First-principles data

[HISS] near-interface N dangling bond back-bonded to three Al atoms in Al2O3/Al0.25Ga0.75N(0001), 1.1 Å into the Al0.25Ga0.75N from interface 2, the N face, (000-1), of Al0.25Ga0.75N against Al2O3, total charge +1, reaction: among the atoms of N-H + H on an anion, a step that breaks N-H, Al-O and O-H and forms N-H and O-H (remark: one path at one site in one model; a more direct path may be much lower; not checked against measurements): ETS − EIS = 2.07 eV, ETS − EFS = 1.18 eV
[LC-ωPBE] a Si dangling bond (backed by two Si and one O) near the interface of HfO2/SiO2 on Si(001), 0.6 Å into the Si from interface 1, the upper (001) face of Si against SiO2, total charge 0, reaction: Si• + HF → Si-F + H (remark: one path at one site in one model; the molecule starts bonded to another atom; the released atom ends up bonded, not free; not checked against measurements): ETS − EIS = 2.12 eV, reaction energy (negative = exothermic) = 0.17 eV
[HISS] O vacancy near the amorphous SiO2/amorphous InGaZnO4 interface (model 2), 1.8 Å into the amorphous SiO2 from interface 1, total charge 0, reaction: Si-Si + a free H atom → Si• + H-Si, or a bridge of H (remark: one path at one site in one model; may include a change elsewhere in the stack; not checked against measurements): ETS − EIS = 0.06 eV, ETS − EFS = 2.70 eV, reaction energy (negative = exothermic) = -2.64 eV
[r2SCAN meta-GGA] ordinary Hf–O bond in the vicinity of the interface of amorphous HfO2 on amorphous SiO2, 2.1 Å into the amorphous HfO2 from interface 1, total charge 0, reaction: Hf-O + H2 → Hf-H + H-O (remark: one path at one site in one model; not checked against measurements): ETS − EIS = 1.93 eV, ETS − EFS = 0.28 eV, reaction energy (negative = exothermic) = 1.65 eV
[HSE06 hybrid DFT] near-interface oxygen vacancy in a-Hf0.5Zr0.5O2/a-SiO2, 0.3 Å into the amorphous Hf0.5Zr0.5O2 from interface 1, total charge +1, reaction: H in the O vacancy → the vacancy + H on a nearby anion (remark: one path at one site in one model; an end point may not be fully relaxed; not checked against measurements): ETS − EIS = 2.08 eV
[HSE06 hybrid DFT] an O vacancy near the interface of Al2O3 on GaN(0001), 2.7 Å into the amorphous Al2O3 from interface 1, the Ga face, (0001), of GaN against Al2O3, total charge +1, reaction: H in the O vacancy → the vacancy + H on a nearby anion (remark: one path at one site in one model; not checked against measurements): ETS − EIS = 2.10 eV, ETS − EFS = 0.64 eV, reaction energy (negative = exothermic) = 1.47 eV
[r2SCAN meta-GGA] nitrogen vacancy near the Al2SiO5/GaN(0001) interface, 1.5 Å into the GaN from interface 1, the Ga face, (0001), of GaN against Al2SiO5, total charge +2, reaction: H in the N vacancy → the vacancy + H on a nearby anion (remark: one path at one site in one model; not checked against measurements): ETS − EIS = 2.09 eV, ETS − EFS = 1.28 eV, reaction energy (negative = exothermic) = 0.81 eV
[HSE06 hybrid DFT] SiO2/Si0.75Ge0.25(001) strained to Si, Si dangling bond (backed by two Si and one Ge, a centre of the Pb family) near the interface, 0.9 Å into the Si0.75Ge0.25 from interface 1, total charge -1, reaction: Si-H + H in a bond of the channel → bare Si + H2 (remark: one path at one site in one model; the bonds that change differ from those named; this method missed its lab check): ETS − EIS = 0.93 eV